Calculated properties

Within DFT (r2SCAN), HgScPd2 [Fm-3m, cubic] is found to have a density of states within about 0.2 eV of the Fermi energy of 0.562 states/eV per atom.
Within DFT-PBEsol, YSc2N3 [P-3m1] (-2% uniaxial strain along [0001]) (remark: without LO-TO splitting) is found to have a highest phonon wavenumber at q = 0 (without LO–TO splitting) of 619 cm-1.
In4NPAs2 [R3m, rhombohedral] (uniaxial strain ∥ [0001]: -1.5%) was studied in DFT-PBE, where its density of states within about 0.2 eV of the Fermi energy equals 0.095 states/eV per atom, its elastic strain energy equals 1.767 meV/atom and its uniaxial tensile stress (negative in compression) equals -1.461 GPa.
Within SevenNet-l3i5 (machine-learned potential), IrCo3GeSi3 [R3] (remark: without LO-TO splitting) is found to have a highest phonon wavenumber at q = 0 (without LO–TO splitting) of 401 cm-1.
Within DFT-PBE, η-Sn4Au [Ccce, orthorhombic] (ε_biax = +1.6% in the (010) plane, all other strains zero) is found to have an avg. NN distance r_NN of 2.935 angstrom, a minimum first-shell distance around Sn of 2.935 angstrom and a maximum distance from Sn to its first-shell neighbors of 3.128 angstrom.
SnCaSc2O6 [R3, rhombohedral] was studied in DFT-PBE, where its mean atomic volume equals 12.8 Å^3/atom.
Within DFT-PBE, CoNiGeSi [P21] (-1% biaxial strain in the (100) plane) is found to have a mean atomic volume of 11.9 Å^3/atom.
Within SevenNet-0 (machine-learned potential), AlAuSeTe [P3m1, trigonal] (under an applied pressure of 2 GPa) is found to have a mean atomic volume of 27.5 Å^3/atom.
NbZrN2 [P4/mmm, tetragonal] (uniaxial strain ∥ [110]: -2%) was studied in PET-OMat-S (machine-learned potential) (remark: without LO-TO splitting), where its highest phonon wavenumber at q = 0 (without LO–TO splitting) equals 526 cm-1.
ordered Ta0.25Nb0.75 [Fm-3m, cubic] (ε_biax = +2% in the (001) plane, all other strains zero) was studied in DFT (LDA), where its theoretical bandgap equals 0.00 eV.
ordered NaTa0.5Nb0.5O3 [R3, rhombohedral] was studied in HSE06@PBE, where its theoretical bandgap equals 4.51 eV.
Within DFT (r2SCAN), InCuAg [I4mm, tetragonal] (uniaxial strain ∥ [001]: -0.5%) is found to have a density of states within about 0.2 eV of the Fermi energy of 0.234 states/eV per atom and a mean Fermi velocity ⟨v_F⟩ of 12.61 10⁵ m/s.
Within MS2, PbGe [F-43m, cubic] (remark: without LO-TO splitting) is found to have a highest phonon wavenumber at q = 0 (without LO–TO splitting) of 186 cm-1.
Sn6CuTi10 [P-31m, trigonal] ([1-100], [11-20] shear strain component = +3%) was studied in DFT-PBEsol, where its avg. NN distance r_NN equals 2.644 angstrom, its minimum first-shell distance around Sn equals 2.717 angstrom and its maximum distance from Sn to its first-shell neighbors equals 3.429 angstrom.
Within DFT-PBEsol, Ba5Cl2Br8 [P4/n] (remark: without LO-TO splitting) is found to have a highest phonon wavenumber at q = 0 (without LO–TO splitting) of 183 cm-1.
VTa5N3 [Cm, monoclinic] was studied in DFT (r2SCAN), where its average distance from the V site to its 3 nearest neighbors equals 2.073 angstrom.
Within DFT-PBEsol, AuInTe [P63/mmc, hexagonal] is found to have an incompressibility of 39 GPa.
Si5Ge3 [P-43m] (-1.5% uniaxial strain along [110]) was studied in Tersoff (force field), where its mean atomic volume equals 20.8 Å^3/atom.
Within SevenNet-l3i5 (machine-learned potential), InSc5N6 [C2/m, monoclinic] (remark: without LO-TO splitting) is found to have a highest phonon wavenumber at q = 0 (without LO–TO splitting) of 642 cm-1.
AlTa8TiC6 [P-6m2, hexagonal] (+2.4% (0001) biaxial strain) was studied in DFT-PBEsol, where its out-of-plane strain normal to (0001) equals -1.614 %.
Sc2Ge2Te5 [P-3m1] was studied in GW (G0W0@PBEsol), where its theoretical bandgap equals 1.03 eV.
Within DFT-PBE, Cd2PbSSe2 [I-4m2] is found to have a lowest optical-branch frequency at the BZ center (negative for an imaginary mode) of 25.12 cm-1.
ZrNbSi2O8 [I-4m2, tetragonal] (+1.5% (110) biaxial strain) was studied in DFT-PBEsol, where its out-of-plane strain normal to (110) equals -1.962 %.
ordered Hf1.5Ti0.5AlC [P3m1, trigonal] (-0.75% (10-10) biaxial strain) was studied in PET-MAD-S 1.6 (machine-learned potential), where its mean atomic volume equals 15.6 Å^3/atom.